r²SCAN on r²SCAN+rVV10 geometries predicts that a substrate-free HfO2 film 6 cation layers thick, cut parallel to the (101) plane of the tetragonal P42/nmc crystal (indexed on a 3.6 × 3.6 × 5.2 Å cell, bare, doped with 1 Mg for Hf and 1 O vacancy per 45 Å² cell, dopants in the second cation layer) (remark: the same calculation in r2SCAN+rVV10 missed its lab check; the doped film is only metastable; includes the doped film's leaving its phase with the dopants in the middle) has a segregation energy from the film's middle (negative if favorable) of 0.585 eV per Mg.
B2GP-PLYP-D3(BJ)//ωB97X-D3(BJ) gives the gas-phase dissociative electron attachment e⁻ + IrMe2 → IrMe⁻ + CH3 (remark: not checked against measurements; spin-contaminated) a thermodynamic threshold (T = 0 K) of 1.60 eV.
harmonic transition-state theory on RPBE//rev-vdW-DF2 predicts that the bond scission of adsorbed C2H5 that gives CH3* and CH2* on the Si-terminated (111) surface of NiSi2 has a log10(k1/s⁻¹), forward step, T = 200 °C of -15.4, a log10(k1/s⁻¹), forward step, T = 300 °C of -10.4, a log10(k1/s⁻¹), forward step, T = 400 °C of -6.9 and a log10 kb (s⁻¹ per site, unit coverages) at 300 °C of -6.2.
rev-vdW-DF2 predicts that W(CH) adsorbed on W(110) has a net QTAIM charge on the adsorbate of -0.91 e, a ΔΦ_ads at an area of 1.14 nm² per adsorbate of -0.56 eV and a highest harmonic vibrational frequency of the adsorbate of 2901 cm^-1.
a collision-limit estimate on CCSD(T)//PBE0-D3(BJ) predicts that the gas-phase reaction ZrCl3(OCH2CF3) → ZrCl3 + OCH2CF3 (remark: not checked against measurements) has a maximum possible log10 k∞ at 200 °C, k∞ in s⁻¹ of -35.0, a maximum possible log10 k∞ at 300 °C, k∞ in s⁻¹ of -25.5 and a maximum possible log10 k∞ at 400 °C, k∞ in s⁻¹ of -18.8.
r²SCAN ΔSCF gives a Ga atom (neighbours O at 1.81, 1.82, 1.84 and 1.90 Å; nearest metal Ga at 3.08 Å) in amorphous InGaZnO4 of low density (4.75 g/cm³) (defect-free, quenched sample 8) (remark: not checked against measurements; a learned potential made the glass) a Ga 2p chemical shift in binding energy, referenced to the average of all Ga sites in the defect-free film of -0.43 eV.
r²SCAN+rVV10 gives the etch step SF6(g) → 2 F (each on 2 Hf) + SF4 (on 1 O) (SF6 breaking its S-F bond) on clean (001) facet of m-HfO2 (1.06 nm² cell) (remark: the surface is metastable, as it has a lower form) a transition-state Bader charge of the reacting Hf atom of 2.74 e, a transition-state Bader charge of the reacting O atom of -1.02 e, a transition-state Bader charge of the reacting S atom of 3.52 e and a transition-state Bader charge of the reacting F atom of -0.72 e.
ωB97M-V/SMD//B3LYP-D4 gives Si-H bond breaking by aqueous OH⁻ etchant on silicon (Si(SiH3)2(OH)-H cluster model) (3 further explicit waters, etchant at 1 mol/L, associative path) (remark: this method missed its lab check) a Gibbs free energy of the reactant complex relative to the separated reactants at 25 °C of -13.5 kJ/mol, a ΔG‡(TS1) vs. separated reactants (Si–O formation, 25 °C) of 38.5 kJ/mol, a Gibbs free energy change for forming the intermediate adduct from the separated reactants at 25 °C of 11.8 kJ/mol, a ΔG(separated reactants → TS2) at 25 °C (2 H transfers with Si–H bond breaking) of 38.2 kJ/mol and a relative free energy of the product complex (PC) at 25 °C, with the sum of the isolated reactants set to zero of -84.6 kJ/mol.
LAK on r²SCAN geometries gives an O atom (bonded to 1 In, 1 Ga and 2 Zn at 2.06 to 2.14 Å) in amorphous indium gallium zinc oxide with an atomic ratio of In:Ga:Zn = 1:1:2 (defect-free, quenched sample 3) (remark: such values missed their lab check; a learned potential made the glass) a ¹⁷O C_Q of 1.55 MHz.
binary-encounter-Bethe (BEB) theory on Hartree-Fock orbitals with an ωB97M-V threshold gives gaseous SiMe3(StBu) (name: (tert-butanethiolato)trimethylsilane) (remark: not checked against measurements) a σ_ion (total, electron impact, 10 eV) of 0.394 Å², a σ_ion (total, electron impact, 12 eV) of 1.12 Å², a σ_ion (total, electron impact, 15 eV) of 3.34 Å², a σ_ion (total, electron impact, 20 eV) of 9.31 Å², a σ_ion (total, electron impact, 30 eV) of 17.9 Å² and a σ_ion (total, electron impact, 50 eV) of 24.8 Å².
r²SCAN gives a Zn atom (bonded to 4 O; 1.91 Å from the defect) at an O vacancy holding one H (charge +1; as H on metal; the missing O was bonded to 4 Zn; nearest metals Zn at 1.9 Å, Zn at 2.0 Å, Zn at 2.0 Å, Zn at 2.8 Å and Zn at 3.1 Å) in non-crystalline In-Zn oxide of metal composition In:Zn = 1:5 (remark: not checked against measurements; a learned potential made the glass; without the cell's charged background, about 0.2 eV higher per unit of positive charge; with the core hole its sign may differ) an initial-state Zn 1s core-level binding energy shift relative to the Zn average in the defect-free film of 0.60 eV and a defect-induced initial-state shift in the Zn 1s binding energy of the same atom of 0.27 eV.
scalar-relativistic CCSD(T) gives an isolated pair of neutral Rb and Tl atoms (lowest electronic state found, head-on collision, by centre-of-mass energy) (remark: not checked against measurements; lacks spin-orbit coupling, which matters here) a closest-approach distance at 1 eV of 2.573 Å, a closest-approach distance at 3 eV of 2.273 Å, a closest-approach distance at 10 eV of 1.907 Å, a closest-approach distance at 30 eV of 1.575 Å and a closest-approach distance at 100 eV of 1.242 Å.
r²SCAN+rVV10 gives single Pt adatom on a free-standing h-BN monolayer containing a single N vacancy (where it lands from above) a QTAIM charge of Pt of -1.25 e, an atomic moment of platinum by Hirshfeld analysis of 0.64 Bohr magnetons, a M_tot of 1 Bohr magnetons and a minimum Pt–B distance of 2.00 Å.
scalar-relativistic CCSD(T) gives an isolated pair of neutral Rh and W atoms (lowest electronic state found, head-on collision, by centre-of-mass energy) (remark: not checked against measurements) a closest-approach distance at 1000 eV of 0.720 Å and a closest-approach distance at 3000 eV of 0.531 Å.
ωB97M-V/SMD//B3LYP-D4 gives Si nitride Si-N bond cleavage by OH⁻ (Si(OH)3-NH2 cluster, aqueous phase) (no further explicit waters, etchant at 1 mol/L, associative path) (remark: this method missed its lab check; in ωB97M-V/SMD it lies below a neighboring minimum, so is no barrier from that side; with so few waters the separated reactants lie too high, so the etchant seems too reactive) a ΔG of TS2 vs. separated reactants (Si–N cleavage, 25 °C) of -21.5 kJ/mol.
LAK with a full core hole on r²SCAN geometries predicts that an O atom (of a hydroxyl; neighbours Ga at 1.92 Å (which has 4 O), Zn at 2.04 Å (4 O), In at 2.47 Å (6 O); H at 1.002 Å; 1.0 Å from the defect) at interstitial H (charge +1; as a hydroxyl; nearest metals Zn at 2.2 Å, Ga at 2.4 Å, In at 2.5 Å, In at 2.8 Å and In at 2.9 Å) in amorphous indium gallium zinc oxide with an atomic ratio of In:Ga:Zn = 5:1:3 (1 eV broadening, energy scale calibrated to ZnO's measured peak) (remark: not checked against measurements; a learned potential made the glass) has an O K-edge peak absorption cross section (single peak) of 1.67 Mb.
HSE06 on r²SCAN geometries predicts that an O atom (neighbours Zn at 1.88 Å (which has 3 O), Ga at 1.97 Å (4 O), Zn at 2.04 Å (4 O), Zn at 2.07 Å (4 O); 2.38 Å from the defect) at an O vacancy (charge +2; the missing O was bonded to 1 Ga and 3 Zn; nearest metals Ga at 2.1 Å, Zn at 2.4 Å, Zn at 2.4 Å, Zn at 2.6 Å and Zn at 2.9 Å) in amorphous indium gallium zinc oxide with an atomic ratio of In:Ga:Zn = 1:3:6 (remark: such values missed their lab check; a learned potential made the glass; includes a lasting rearrangement of the glass) has a ¹⁷O C_Q of 1.57 MHz and an electric-field-gradient (EFG) asymmetry η of 0.25.
r²SCAN+rVV10 predicts that the band of the rock of CH3 bonded to N (mixed with the rock of CH3 bonded to C; the highest in wavenumber of 3 such; 3 modes per cell) at the reacting site after the step N-H* + Hf(NEtMe)4 → N-Hf(NEtMe)3* + HNEtMe on AlN(10-10) slab with a single H adsorbed on every top-layer N and a single NH2 on every top-layer Al (0.9 nm² cell) (remark: noisy force constants; the product may have lower forms) has a lowest harmonic frequency in the band of 1215 cm^-1 and a highest harmonic normal-mode frequency within the band of 1240 cm^-1.
harmonic transition-state theory on rev-vdW-DF2 gives breakdown of COOH already adsorbed on iridium (111) into CO* and OH* (remark: this method missed its lab check on barriers) a log10(k1/s⁻¹), forward step, T = 200 °C of 9.0, a log10(k1/s⁻¹), forward step, T = 300 °C of 9.8, a log10(k1/s⁻¹), forward step, T = 400 °C of 10.4 and a log10 kb (s⁻¹ per site, unit coverages) at 300 °C of 6.3.
r²SCAN+rVV10//rev-vdW-DF2 gives SiBr2(ads) on Mo(110) (remark: the same calculation in rev-vdW-DF2 missed its lab check; some starts fell apart, so it may be short-lived) an energy of adsorption (negative = exothermic) of -3.74 eV and a reaction energy to form it from the gases HBr, SiH4 and H2 of -3.68 eV.
r²SCAN gives a Ga atom (bonded to 5 O at 1.83 to 2.21 Å) in non-crystalline In-Ga oxide of metal composition In:Ga = 3:1 (defect-free, quenched sample 4) (remark: such values missed their lab check; a learned potential made the glass) a gallium-71 quadrupolar coupling C_Q of -19.2 MHz and an electric-field-gradient (EFG) asymmetry η of 0.39.
r²SCAN gives zinc blende ZnO with Cd on 25% of the cation sites (stress-free, one quasi-random Zn36Cd12O48 cell) (remark: not checked against measurements) a ΔE relative to wurtzite of 22.6 meV per formula unit.
PBE0-D3(BJ)//ωB97X-D3(BJ) gives the gas-phase dissociative ionization e⁻ + Sn(tBu)(NMe2) → Sn(tBu) + NMe2⁺ + 2 e⁻ (remark: not checked against measurements; a ground state's spin is unsure; the ion is taken intact, though it has a lower isomer) a thermodynamic threshold (T = 0 K) of 11.22 eV.
HSE gives STHs (O-O peroxide defect, q = +2) in a-Ga-Zn-O (Ga/Zn = 2/1) (on atoms within a few Å of an O site at the top of the valence band, originally bonded to Ga at 1.86 Å, Zn at 1.88 Å, Zn at 2.00 Å) (remark: a learned potential made the glass; not checked against measurements, and a related check on crystals missed; one site in one model; includes a lasting rearrangement of the glass) a transition level ε(2+/0) measured down from the CBM of 2.36 eV and a transition level ε(2+/0) measured from the VBM of 0.53 eV.
r²SCAN+rVV10 gives an O interstitial defect (O_{i}) in B3 aluminium antimonide a Bader charge of the O atom in charge state 0 of -1.47 e and a Bader charge of the O atom in charge state -2 of -1.79 e.
B2GP-PLYP-D3(BJ)//ωB97X-D3(BJ) gives the gas-phase dissociative ionization e⁻ + PdBr → Pd + Br⁺ + 2 e⁻ (remark: not checked against measurements; includes a large, rough spin-orbit shift) a thermodynamic threshold (T = 0 K) of 14.00 eV.
PBE0-D3(BJ) predicts that the gas-phase reaction SiMe3(NEtMe) → SiMe3 + NEtMe (remark: not checked against measurements) has a BDE at 298 K of 371.4 kJ/mol and a ΔrS(298 K, 1 bar) of 190 J/(mol K).
HSE06 (partly with r²SCAN force constants) + T-matrix and Boltzmann transport predicts that a P interstitial defect (P_{i}) in α-aluminum(III) oxide [R-3c, No. 167] (charge +3, no free-carrier scattering, 1e20 defects/cm³) (remark: the same calculation in r2SCAN missed its lab check on dopants that give free carriers; the defect's scattering is probably a little low) has an average inverse relaxation time for phonon-defect scattering at 2 THz of 1.9 ns⁻¹, an average inverse relaxation time for phonon-defect scattering at 3 THz of 11 ns⁻¹, an average inverse relaxation time for phonon-defect scattering at 4 THz of 46 ns⁻¹, an average inverse relaxation time for phonon-defect scattering at 6 THz of 410 ns⁻¹, an average inverse relaxation time for phonon-defect scattering at 8 THz of 330 ns⁻¹ and an average inverse relaxation time for phonon-defect scattering at 12 THz of 280 ns⁻¹.
r²SCAN gives Cl at the coincidence interface of Ru(0001) with Al-terminated α-Al2O3(0001) (most stable site, one solute atom per 0.76 nm², matched at 3:1 surface cells, rotated by 30°, Al2O3 strained by -1.6% and -1.6%) (remark: an idealized interface, with no sites tried inside the Al2O3; a lower structure may exist) a solute-to-nearest-Ru distance for the Cl solute of 2.40 Å, a solute-to-nearest-O distance for the Cl solute of 2.63 Å, a solute-to-nearest-Al distance for the Cl solute of 2.80 Å, a Bader charge of solute Cl of -0.52 e, a magnetic moment of the Cl solute (Hirshfeld) of 0.00 Bohr magnetons and a site volume of the Cl solute from Voronoi tessellation of 14.1 Å³.
ωB97X-D3(BJ) gives the gas-phase protonolysis TS for In(CH3)3 + N2H4 → In(NH2NH)(CH3)2 + CH4 (singlet path) an imaginary frequency magnitude of 1559 cm^-1 and a net charge of the first reactant fragment from Hirshfeld population analysis of 0.06 e.
HSE gives a Mo interstitial defect (Mo_{i}) in ordered Sc0.125Al0.875N [Cm, No. 8] (an ordered alloy, with the pure elements as reservoirs) (remark: a lower state may be missing; a hybrid suits this metal reservoir poorly; not checked against measurements) a formation energy at the VBM for charge state 0 of 8.07 eV.
ωB97M-V//ωB97X-D3(BJ) gives electron-impact ion-pair formation from gas-phase HNC giving C⁺ and NH⁻ (parent molecule: hydrogen isocyanide) (remark: not checked against measurements) a thermodynamic threshold (T = 0 K) of 20.13 eV.